Calculated properties

When the (001) facet of magnesium titanium oxide MgTi4O8 (#216) (t_film = 4.2 Å) is calculated with DFT-HSE06 (remark: doubtful: it includes the strain energy of another functional's geometry), the surface formation energy is 0.65 J m-2.
We ran HSE03 on SrY3Co intermetallic (#166) and found that its electronic density of states near the Fermi level (within about 0.4 eV) is 1.097 states/eV per atom.